DFT results

| Crystal | Space group | System | Method | Remark | Result |
|---|---|---|---|---|---|
| Ag4Pt4Sc3Y | Cm | - | BEEF-vdW | - | density of states within about 0.4 eV of the Fermi level 0.519 states/eV per atom |
| Hf3In3Rh2 | P-62m | substitutional Fe on the Rh site (FeRh), site fraction 1/6 | HSE06 hybrid DFT | - | density of states within about 0.4 eV of the Fermi level 0.313 states/eV per atom |
| Al4Co3Ni | P4/mmm | neutral O at an interstitial site (O_i), 32-atom supercell | PBEsol+U | - | density of states within about 0.4 eV of the Fermi level 0.344 states/eV per atom; spin polarisation near the Fermi level -5.73 %; net spin moment of the cell 9.087 μB; largest spin moment on one atom 1.263 μB |
| Nb2S8SnTi | - | neutral Nb vacancy (VNb) (site 1 of 2) in a sheet, 36-atom supercell | HISS | - | density of states within about 0.4 eV of the Fermi level 0.137 states/eV per atom |
| Bi2SnY4 | I-42d | - | AM05 | - | density of states within about 0.4 eV of the Fermi level 0.865 states/eV per atom |
| As2Ni3Sb2 | P21/c | substitutional Ag on the Ni site (AgNi) (8-fold site), site fraction 1/12 | r2SCAN meta-GGA | - | density of states within about 0.4 eV of the Fermi level 0.490 states/eV per atom |
| Co8MoNb2Ta | Cm | neutral Co vacancy (VCo) (site 1 of 4), 36-atom supercell | DFT (PBEsol) | - | density of states within about 0.4 eV of the Fermi level 1.416 states/eV per atom; spin polarisation near the Fermi level -1.33 %; net spin moment of the cell 1.17 μB; largest spin moment on one atom 0.300 μB |
| Mo5TiV6 | Cmmm | - | vdW-DF3-opt2 | - | density of states within about 0.4 eV of the Fermi level 1.115 states/eV per atom |
| Y25Sb5Se18Cl2 | P1 | far pair | HSE06 hybrid DFT | - | density of states within about 0.4 eV of the Fermi level 0.423 states/eV per atom |
| sudovikovite (platinum diselenide) | - | substitutional Au on the Pt site (AuPt), site fraction 1/9 | DFT-LDA | - | density of states within about 0.4 eV of the Fermi level 0.334 states/eV per atom |
| Br6MnTlV | P312 | neutral Br vacancy (Vac_Br), 27-atom supercell | DFT (PBEsol) | - | density of states within about 0.4 eV of the Fermi level 0.448 states/eV per atom; spin polarisation near the Fermi level 99.99 %; net spin moment of the cell 22 μB; largest spin moment on one atom 4.414 μB |
| Bi6In8Mg | R-3 | substitutional Pb on the Bi site (PbBi), site fraction 1/12 | r2SCAN meta-GGA | - | density of states within about 0.4 eV of the Fermi level 0.375 states/eV per atom |
| NbSi8W3 | P4/mmm | substitutional Zn on the Si site (ZnSi) (site 4 of 4), site fraction 1/32 | DFT (PBEsol) | - | density of states within about 0.4 eV of the Fermi level 0.224 states/eV per atom |
| In3Pt2 | P-3m1 | - | vdW-DF3-opt1 | - | density of states within about 0.4 eV of the Fermi level 0.251 states/eV per atom |
| Al4IrNi2Pt | Cm | substitutional Cu on the Ni site (CuNi) (next to 8 Al, 4 Ir, 1 Ni and 1 Pt), site fraction 1/8 | HSE06 hybrid DFT | - | density of states within about 0.4 eV of the Fermi level 0.272 states/eV per atom |
| Cu2Pt9Ta | P4/mmm | neutral Pt vacancy (VPt) (site 1 of 4), 24-atom supercell | r2SCAN meta-GGA | - | density of states within about 0.4 eV of the Fermi level 0.824 states/eV per atom |
| Al4CuNiRu2 | Cm | substitutional Co on the Ni site (CoNi), site fraction 1/4 | r²SCAN+rVV10 | - | density of states within about 0.4 eV of the Fermi level 0.348 states/eV per atom |
| In5PtZr | P4/mmm | - | rMS-RPBEl | - | density of states within about 0.4 eV of the Fermi level 0.442 states/eV per atom |
| N4Ta2TiW | P3m1 | substitutional Sb on the Ta site (SbTa) (site 2 of 2), 25% Sb-doped | r2SCAN meta-GGA | - | density of states within about 0.4 eV of the Fermi level 0.277 states/eV per atom |
| BC3Ga4Zr8 | R-3m | - | HISS | - | density of states within about 0.4 eV of the Fermi level 0.308 states/eV per atom |
| Ge6MoTi2 | C222 | - | vdW-DF3-opt2 | - | density of states within about 0.4 eV of the Fermi level 0.377 states/eV per atom |
| L12 Pt3V | - | substitutional Nb on the Pt site (Nb_Pt), site fraction 1/24 | HSEsol | - | density of states within about 0.4 eV of the Fermi level 0.443 states/eV per atom; spin polarisation near the Fermi level 31.22 %; largest spin moment on one atom 1.871 μB |
| Co4Se7S | R3 | - | r2SCAN meta-GGA | - | density of states within about 0.4 eV of the Fermi level 0.737 states/eV per atom |
| NbPRh | Pnma | - | HISS | - | density of states within about 0.4 eV of the Fermi level 0.418 states/eV per atom |
| Co7Pt | Fm-3m | substitutional Cu on the Co site (CuCo) (next to 12 Co), site fraction 1/28 | r2SCAN meta-GGA | - | density of states within about 0.4 eV of the Fermi level 0.819 states/eV per atom; spin polarisation near the Fermi level -69.93 %; net spin moment of the cell 52.87 μB; largest spin moment on one atom 2.007 μB |
| Co3Hf2Mn | R-3m | - | DFT (PBEsol) | - | density of states within about 0.4 eV of the Fermi level 1.120 states/eV per atom; spin polarisation near the Fermi level 1.96 %; largest spin moment on one atom 1.867 μB |
| Ca3Cu2Mn2Sb4 | P-3m1 | neutral Sb vacancy (3-fold site), 33-atom cell | HSE06 hybrid DFT | - | density of states within about 0.4 eV of the Fermi level 0.206 states/eV per atom; spin polarisation near the Fermi level -0.63 %; net spin moment of the cell 0.127 μB; largest spin moment on one atom 4.381 μB |
| Ga15LiNb20 | Amm2 | - | HSE06 hybrid DFT | - | density of states within about 0.4 eV of the Fermi level 0.384 states/eV per atom |
| Hf3Ti2S2Se8 | P3m1 | - | rVV10 | - | density of states within about 0.4 eV of the Fermi level 0.269 states/eV per atom |
| layered perovskite distrontium ruthenate | I4/mmm | - | HSE06 hybrid DFT | - | density of states within about 0.4 eV of the Fermi level 0.389 states/eV per atom |
| C2Co2CrFe3Y2 | Fmmm | - | r2SCAN meta-GGA | doubtful: the cell isn't fully relaxed | density of states within about 0.4 eV of the Fermi level 0.785 states/eV per atom; spin polarisation near the Fermi level -51.03 %; largest spin moment on one atom 2.413 μB; energy of mixing from YFe2CoC and YCr2CoC in the P4/mmm structure 9.499 meV/atom |
| AgCu2Sb2Sr | P-3m1 | substitutional In on the Sb site (InSb), site fraction 1/8 | vdW-DF3-opt1 | - | density of states within about 0.4 eV of the Fermi level 0.360 states/eV per atom |